First-principles data

We ran HSEsol on monoclinic Cu₄ZnCdSn₂S₈ (C2, no. 5) ((001) in-plane biaxial strain of +2%) and found that its calculated direct band gap is 1.177 eV.

We ran evGW0@r2SCAN on trigonal W₂SSe₂Te (P3m1, no. 156) and found that its calculated direct band gap is 1.435 eV.